Computed values

r²SCAN+U gives Cu2NiTiO4 (space group P2/c) a bulk modulus B0 of 155 GPa.
r2SCAN predicts that Fe5MnSi4 (space group Cmcm, #63) has a bulk modulus B0 of 162 GPa.
r²SCAN+U+rVV10 predicts that CuAu2O4 (space group I41/a) has a bulk modulus B0 of 131 GPa.
r²SCAN+rVV10 gives ClMgSbSr (space group P63mc, #186) a bulk modulus B0 of 36 GPa.
r2SCAN gives Cu16Mg6Si7 (space group Fm-3m, #225) a bulk modulus B0 of 123 GPa.
r2SCAN gives CaHf2N2 (space group R-3m, #166) a bulk modulus B0 of 153 GPa.
r2SCAN gives AlTaN2 (space group P3m1) a bulk modulus B0 of 266 GPa.
r2SCAN predicts that CsS4Ta26 (space group P4/mmm, #123) has a bulk modulus B0 of 107 GPa.
r2SCAN gives Ba2MgB6O12 (space group R-3) a bulk modulus B0 of 68 GPa.
r²SCAN+rVV10 gives BiCu2S4Sb (space group Cm, #8) a bulk modulus B0 of 46 GPa.
r2SCAN gives Rb6BaBi4Hf4O18 (space group P2/m) a bulk modulus B0 of 48 GPa.
r2SCAN predicts that Ba8FO47Ta15Tc (space group P1, #1) has a bulk modulus B0 of 94 GPa.